formula & symmetry & system & method & remark & result \\
\hline
In$_2$Mg$_2$O$_3$Te$_2$ & P$\bar{3}$m1 & - & rev-vdW-DF2 & - & heat of formation -1.40 eV atom⁻¹ \\
MgSc$_2$Te$_4$ & Ama2 & - & v2-sregTM & doubtful & average electron effective mass 2.08 m0 \\
C$_2$F$_4$ & P2$_1$/c & at 4 GPa & HSE06+D3 & - & mean atomic volume 10.5 Å^3/atom \\
NbRh$_2$Zn & Fm$\bar{3}$m & - & vdW-DF2 & - & heat of formation -0.45 eV atom⁻¹ \\